Task: estimate the HISS result for V_O near an interface of ZrO2/SiO2/Si(001) (3.7 Å into the amorphous ZrO2 from interface 3, the second interface of SiO2 with ZrO2, at a site bonded to 3 Zr, Fermi level at the VBM of Si, against O2 molecules) (remark: one site in one model; a lower structure may be missing; not checked against measurements).
Answer: formation energy (q = +2) 5.05 eV

Task: estimate the GGA-PBEsol result for a BaTiO3-based perovskite alloy with 4 La on the Ba sublattice and 4 Al on the Ti sublattice per 8 formula units (disorder modeled by one SQS, zero external stress, Cc space group, a ≤ b ≤ c in pseudocubic notation) (remark: not checked against measurements; includes local shifts around the defects).
Answer: average a-axis polar displacement of titanium atoms 0.001 Å, average b-axis polar displacement of titanium atoms 0.001 Å, site-averaged Ti polar displacement δc 0.005 Å and ionic polarization calculated from formal charges 0.8 μC/cm2

Q: What does r²SCAN+rVV10 give for the band of the bend of NH bonded to Hf and Si (the higher in wavenumber of 2 such; one mode per cell) at the reacting site after the step N-H* + HfCl4 → N-HfCl3* + HCl on Si(100)-(2×1) surface made up of H–Si–Si–NH2 dimers with all NH2 groups on one side of the row (A_cell = 1.2 nm²) (remark: not checked against measurements; the product may have lower forms)?
A: The surface-normal component of the infrared intensity per cell is 32 km/mol.

Task: estimate the r²SCAN+rVV10 result for a neutral As atom on C's site in H-terminated diamond(110) (lateral cell area of 1.07 nm²) (remark: a carrier lies partly on the slab's underside; its electronic state is in doubt).
Answer: mean As–host bond length d_avg at a site in the second atomic layer 1.80 Å, d_mean of the As–host bonds, As in the 3rd atomic layer 1.77 Å, mean host–As bond length, layer 4 1.77 Å and ⟨d(As–host)⟩, layer 5 1.76 Å

Q: What does transition-state theory with Eckart tunneling on PBE0-D3(BJ)//ωB97X-D3(BJ) give for the exchange reaction GeH2Cl2(g) + AlH3(g) → GeH3Cl(g) + AlH2Cl(g) (remark: not checked against measurements; overstated, as the saddle lies below the reactants)?
A: The log₁₀ of the second-order rate constant (cm³ molecule⁻¹ s⁻¹) in the infinite-pressure limit at 100 °C is -10.7, the log₁₀ of the second-order rate constant (cm³ molecule⁻¹ s⁻¹) in the infinite-pressure limit at 200 °C is -11.2, the log₁₀ of the second-order rate constant (cm³ molecule⁻¹ s⁻¹) in the infinite-pressure limit at 300 °C is -11.5 and the log₁₀ of the second-order rate constant (cm³ molecule⁻¹ s⁻¹) in the infinite-pressure limit at 400 °C is -11.7.

Task: estimate the LAK on r²SCAN geometries result for an O atom (bonded to 2 In and 1 Ga; to 3 In and 1 Ga without the defect; 3.08 Å from the defect) at an O vacancy with one H 2.3 Å away (charge -1; as H on metal; the missing O was bonded to 4 In; the metals nearest to the vacant site are Ga at 1.6 Å, In at 2.2 Å, In at 2.3 Å, In at 2.6 Å and In at 3.7 Å) in amorphous In-Ga oxide (In:Ga = 3:1) (remark: such values missed their lab check; a learned potential made the glass; it may ionize in a larger cell; metals trap two of the electrons, and in HSE06 such forms are almost never as stable as charge +1).
Answer: oxygen-17 quadrupolar coupling C_Q 3.25 MHz

Task: estimate the HSE06 result for a F–F defect pair (F_O–F_O) in sinoite (Si2N2O) (charge -1, spin 1/2, about Cs symmetry, nucleus: N with 3 Si at 1.71 to 1.80 Å, 1.8 Å from the atom with the most spin, mean of 2 alike) (remark: this charge is never the stable one).
Answer: isotropic part of the nitrogen-14 hyperfine tensor 19.6 MHz, nitrogen-14 anisotropic hyperfine parameter (A∥ − a)/2 2.14 MHz, ¹⁴N quadrupole coupling constant e²qQ/h -2.25 MHz, ηQ 0.13, Voronoi atomic spin population ρ 0.052 electrons and integrated s spin density inside the atomic PAW sphere 0.006 electrons

Task: estimate the RPBE//rev-vdW-DF2 result for HCOOH(ads) → HCO(ads) + OH(ads) on Ru(10-15) at an acac precoverage of 1.8 nm⁻² (1.69 nm² cell, acac: acetylacetonate) (remark: any barrier to entering the layer is left out).
Answer: ETS − E(gas-phase reactant) 0.15 eV